## InGaZnO₄ in the amorphous state, In atom (neighbours O at 2.08, 2.09, 2.13, 2.20 and 2.27 Å; nearest metal Zn at 3.11 Å; 2.35 Å from the defect) at an O vacancy (charge +2; the missing O was bonded to 3 In and 1 Zn; nearest metals In at 2.2 Å, In at 2.4 Å, Zn at 2.5 Å, In at 2.5 Å and Zn at 3.1 Å)
r2SCAN meta-GGA results
remark: not checked against measurements; a learned potential made the glass; without the cell's charged background, about 0.2 eV higher per unit of positive charge; with the core hole its sign may differ
In 1s binding energy shift in the initial-state approximation, relative to the In mean in the pristine film: 0.68 eV
initial-state contribution to the In 1s binding energy shift, referenced to the same atom with no defect present: 0.77 eV